DFT results

Pmc21 InGaN2(100) [wurtzite (11-20)] on Fd-3m MgAl2O4(100) / r2SCAN+rVV10 / minimum atom–atom distance between film and substrate 1.88 Å
Cmcm Ta3N5(001) on top of P-3m1 Tm2O2S(0001) / r2SCAN+rVV10 / ideal work of separation 1.38 J/m^2 / minimum atom–atom distance between film and substrate 2.04 Å / interface dipole Δ 0.25 eV
P3_121 Te(10-10) on top of Cm InGa3N4(010) [wurtzite (11-20)] / r2SCAN+rVV10 with HSE06 band edges / valence band step from InGa3N4 to Te 1.24 eV / conduction band step from InGa3N4 to Te -0.53 eV
junction between Si and Si1−xGex (x = 0.875), strained to Si0.75Ge0.25 (110) / HSE06 + SOC / conduction band step from Si to Si0.125Ge0.875 0.317 eV / valence band step from Si0.125Ge0.875 to Si -0.821 eV / calculated band gap Eg of Si 1.052 eV / calculated band gap Eg of Si0.125Ge0.875 0.549 eV